DFT results

According to r2SCAN meta-GGA, YAu2Sn2 (space group P21/m) has a ρλ product along the least favorable axis of 55.2 ×10⁻¹⁶ Ω m².
According to r2SCAN meta-GGA, Hf2RuPt5 (space group Pbam) has a ρλ product along the least favorable axis of 17.8 ×10⁻¹⁶ Ω m².
According to r2SCAN meta-GGA, Mg3Rh2Al7 (space group C2/c) has a ρλ product along the least favorable axis of 30.6 ×10⁻¹⁶ Ω m².
At the r2SCAN meta-GGA level, Ca2Mg6Sn3 (space group P-62m) shows a ρλ product along the least favorable axis of 61.2 ×10⁻¹⁶ Ω m².
At the r2SCAN meta-GGA level, Pd7Cu2Au3 (space group Fmmm) shows a ρλ product along the least favorable axis of 14.9 ×10⁻¹⁶ Ω m².
According to r2SCAN+rVV10, Hf4PTe5 (space group C2/m) has a ρλ product along the least favorable axis of 174 ×10⁻¹⁶ Ω m².
According to r2SCAN meta-GGA, Pd4CuInP (space group P4/mmm) has a ρλ product along the least favorable axis of 15.8 ×10⁻¹⁶ Ω m².
According to r2SCAN meta-GGA, SmMgPd (space group P-62m) has a ρλ product along the least favorable axis of 22.0 ×10⁻¹⁶ Ω m².